DFT results

When RhPt5 (space group P4/mmm, No. 123) ((001) in-plane biaxial strain of +3%) is calculated with PBEsol+DMFT, the largest lasting moment of a d shell in the paramagnet is 0.262 μB, the largest instantaneous moment of a d shell is 1.306 μB and the mass enhancement of the quasiparticles is 1.072.
When LuCo2Ni (space group P4/mmm, No. 123) is calculated with PBEsol+DMFT, the largest lasting moment of a d shell in the paramagnet is 0.818 μB, the largest instantaneous moment of a d shell is 1.558 μB and the mass enhancement of the quasiparticles is 2.380.
We ran PBEsol+DMFT on Y4PdAu2Zn (space group R-3m) (+2% uniaxial strain along [11-20], other dimensions held) and found that its largest lasting moment of a d shell in the paramagnet is 0.015 μB, its largest instantaneous moment of a d shell is 0.726 μB and its mass enhancement of the quasiparticles is 1.001.
We ran PBEsol+DMFT on Sn2CrTe2F2 (space group P-4m2, No. 115) ((001) in-plane biaxial strain of +4.5%) (remark: not the ground state) and found that its largest lasting moment of a d shell in the paramagnet is 4.369 μB and its largest instantaneous moment of a d shell is 4.457 μB.
When MnTiBr6 (space group R-3) is calculated with PBEsol+DMFT, the largest lasting moment of a d shell in the paramagnet is 4.836 μB and the largest instantaneous moment of a d shell is 4.852 μB.
We ran PBEsol+DMFT on Fe3Cu5 (space group P2/m, No. 10) and found that its largest lasting moment of a d shell in the paramagnet is 2.277 μB and its largest instantaneous moment of a d shell is 2.557 μB.
When BaVSbO6 (space group P312) (on the lattice of BaTaSbO6) is calculated with PBEsol+DMFT, the largest lasting moment of a d shell in the paramagnet is 0.000 μB and the largest instantaneous moment of a d shell is 1.433 μB.
When NdRh2Cd (space group Pmma) is calculated with PBEsol+DMFT, the largest lasting moment of a d shell in the paramagnet is 0.127 μB, the largest instantaneous moment of a d shell is 1.224 μB and the mass enhancement of the quasiparticles is 1.157.
We ran PBEsol+DMFT on Fe7Al (space group Fm-3m, No. 225) and found that its largest lasting moment of a d shell in the paramagnet is 1.631 μB, its largest instantaneous moment of a d shell is 2.311 μB and its mass enhancement of the quasiparticles is 4.082.
When Mo6Ni7 (space group R-3m) is calculated with PBEsol+DMFT, the largest lasting moment of a d shell in the paramagnet is 0.172 μB, the largest instantaneous moment of a d shell is 1.802 μB and the mass enhancement of the quasiparticles is 1.340.
We ran PBEsol+DMFT on MoReGaC (space group P-3m1) and found that its largest lasting moment of a d shell in the paramagnet is 0.121 μB, its largest instantaneous moment of a d shell is 1.750 μB and its mass enhancement of the quasiparticles is 1.040.
When Ti6W5Al (space group Immm, No. 71) (-3% uniaxial strain parallel to [100]) is calculated with PBEsol+DMFT, the largest lasting moment of a d shell in the paramagnet is 0.133 μB, the largest instantaneous moment of a d shell is 1.604 μB and the mass enhancement of the quasiparticles is 1.072.
When Mn3Ge (space group Pm-3m, No. 221) (-1.5% uniaxial strain parallel to [001]) is calculated with PBEsol+DMFT, the largest lasting moment of a d shell in the paramagnet is 2.008 μB and the largest instantaneous moment of a d shell is 2.652 μB.
We ran PBEsol+DMFT on Ag2MnF6 (space group C2/m, No. 12) and found that its largest lasting moment of a d shell in the paramagnet is 2.988 μB and its largest instantaneous moment of a d shell is 3.112 μB.
We ran PBEsol+DMFT on Ba2CoZnO2S2 (space group P3m1) (on the lattice of Sr2CoZnO2S2) and found that its largest lasting moment of a d shell in the paramagnet is 2.792 μB and its largest instantaneous moment of a d shell is 2.835 μB.
When Fe3Al (space group Fm-3m) (-3.6% uniaxial strain along [111]) is calculated with PBEsol+DMFT, the largest lasting moment of a d shell in the paramagnet is 2.164 μB and the largest instantaneous moment of a d shell is 2.506 μB.
When Ru2Si (space group Fm-3m, No. 225) is calculated with PBEsol+DMFT, the largest lasting moment of a d shell in the paramagnet is 0.192 μB, the largest instantaneous moment of a d shell is 1.516 μB and the mass enhancement of the quasiparticles is 1.272.
When Ba3MnSb2O6 (space group P-3m1, No. 164) is calculated with PBEsol+DMFT, the largest lasting moment of a d shell in the paramagnet is 4.763 μB and the largest instantaneous moment of a d shell is 4.789 μB.
We ran PBEsol+DMFT on Ta2Mn3Al (space group P4/mmm, No. 123) ((110) in-plane biaxial strain of -2.4%) and found that its largest lasting moment of a d shell in the paramagnet is 0.697 μB, its largest instantaneous moment of a d shell is 1.972 μB and its mass enhancement of the quasiparticles is 1.642.
When Co4PtFe (space group Pmm2) is calculated with PBEsol+DMFT, the largest lasting moment of a d shell in the paramagnet is 2.074 μB and the largest instantaneous moment of a d shell is 2.527 μB.
We ran PBEsol+DMFT on La3Ru2Ge3 (space group C2/m, No. 12) and found that its largest lasting moment of a d shell in the paramagnet is 0.064 μB, its largest instantaneous moment of a d shell is 1.474 μB and its mass enhancement of the quasiparticles is 1.056.
We ran PBEsol+DMFT on MnFe3PtNi3 (space group Imm2, No. 44) ((001) in-plane biaxial strain of +1%) and found that its largest lasting moment of a d shell in the paramagnet is 3.499 μB and its largest instantaneous moment of a d shell is 3.671 μB.
When Ir2CoAl4 (space group P4/mmm, No. 123) (keeping the Cu2CoAl4 lattice) is calculated with PBEsol+DMFT, the largest lasting moment of a d shell in the paramagnet is 0.286 μB, the largest instantaneous moment of a d shell is 1.359 μB and the mass enhancement of the quasiparticles is 1.276.
When Fe6TlGe (space group P4/mmm, No. 123) is calculated with PBEsol+DMFT, the largest lasting moment of a d shell in the paramagnet is 2.206 μB and the largest instantaneous moment of a d shell is 2.539 μB.
When H4MnBi3NS6 (space group R3) is calculated with PBEsol+DMFT, the largest lasting moment of a d shell in the paramagnet is 4.824 μB and the largest instantaneous moment of a d shell is 4.842 μB.
When Li4CoSn2S7 (space group C2) is calculated with PBEsol+DMFT, the largest lasting moment of a d shell in the paramagnet is 2.798 μB and the largest instantaneous moment of a d shell is 2.841 μB.
We ran PBEsol+DMFT on Y3Ni2CuAl3 (space group P-62m, No. 189) and found that its largest lasting moment of a d shell in the paramagnet is 0.045 μB, its largest instantaneous moment of a d shell is 1.011 μB and its mass enhancement of the quasiparticles is 1.073.
When Co5Ir (space group P4/mmm) (-1.5% biaxial strain in the (001) plane) is calculated with PBEsol+DMFT, the largest lasting moment of a d shell in the paramagnet is 0.775 μB, the largest instantaneous moment of a d shell is 1.619 μB and the mass enhancement of the quasiparticles is 2.029.
We ran PBEsol+DMFT on CuFeS2 (space group P-4m2) (on the lattice of CuAlS2) and found that its largest lasting moment of a d shell in the paramagnet is 3.024 μB and its largest instantaneous moment of a d shell is 3.191 μB.
We ran PBEsol+DMFT on Mg4MnCd3S4Te4 (space group Cm, No. 8) and found that its largest lasting moment of a d shell in the paramagnet is 4.824 μB and its largest instantaneous moment of a d shell is 4.842 μB.
We ran PBEsol+DMFT on Co4PdPt3 (space group Cm) and found that its largest lasting moment of a d shell in the paramagnet is 1.415 μB, its largest instantaneous moment of a d shell is 1.834 μB and its mass enhancement of the quasiparticles is 2.962.
When Mn3AgAl4 (space group Pmmm, No. 47) is calculated with PBEsol+DMFT, the largest lasting moment of a d shell in the paramagnet is 1.829 μB, the largest instantaneous moment of a d shell is 2.520 μB and the mass enhancement of the quasiparticles is 3.631.